We ran DFT-r2SCAN on SbNb2BiO10 in #6 and found that its mean distance d_avg of the 6 nearest atoms from the Bi site is 2.149 angstrom.
We ran DFT-PBEsol on BiNbSb2O10 in Pm and found that its mean distance d_avg of the 6 nearest atoms from the Bi site is 2.100 angstrom.
We ran DFT-PBEsol on CaScBiTe2Se2 in #10 and found that its mean distance d_avg of the 6 nearest atoms from the Bi site is 2.988 angstrom.
We ran DFT-r2SCAN on Ge2Bi2S2Te3 in #8 and found that its mean distance d_avg of the 6 nearest atoms from the Bi site is 3.061 angstrom.
We ran DFT-PBEsol on Nb4SbAsBi2 in #7 and found that its mean distance d_avg of the 6 nearest atoms from the Bi site is 2.830 angstrom.
We ran PBE+D3(BJ) on GaBiTe4 in P2/m and found that its mean distance d_avg of the 6 nearest atoms from the Bi site is 3.172 angstrom.